Calculated properties

Crystal, Space group, Case, Theory, Remark, Result
Cs2ThI6, -, "(111) surface slab, roughly 14 angstroms thick, using the ordered phase's crystallographic axes", DFT-r2SCAN, -, computed Eg^dir 3.568 eV
Ni2Se3, "R-3c, #167", "neutral interstitial selenium, supercell size: 30 atoms", DFT-PBEsol, -, density of states N(E) averaged over approximately EF ± 0.4 eV 0.615 states/eV per atom
BaAu4In6, "P-6m2, #187", "lead-for-indium substitution (11-fold site), 1 in every 18 substituted", DFT-r2SCAN, -, length of lattice vector a 8.240 angstrom; unit cell dimension c 4.455 angstrom; average distance from the dopant site to its 11 nearest neighbors 3.204 angstrom; ΔV/V (per-atom volumes) 1.233 %
cubic perovskite BaFeO3, -, "vanadium-for-iron substitution, 1 in every 7 substituted", DFT-r2SCAN, -, length of lattice vector a 3.948 angstrom; average distance from the dopant site to its 6 nearest neighbors 1.905 angstrom; ΔV/V (per-atom volumes) 0.647 %
Ba6Os2N6O, "R-3, #148", -, DFT (LDA), -, density of states N(E) averaged over approximately EF ± 0.4 eV 0.699 states/eV per atom; largest on-site spin moment 0.000 μ_B
Zr3Pd3GeSi2, "Imm2, #44", -, DFT-PBEsol, -, reciprocal of the direction-averaged inverse hole effective mass 0.575 m0; median energy of optical transitions 2.921 eV
Y3PtPd2In3, "P-62m, #189", "(10-10) surface, 6.6 Å thick", GAM, doubtful, density of states N(E) averaged over approximately EF ± 0.2 eV 0.857 states/eV per atom
CdI2-type SiS2, P-3m1, "sheet, 2 layers", rMS-RPBEl, -, electron effective mass 0.27 m0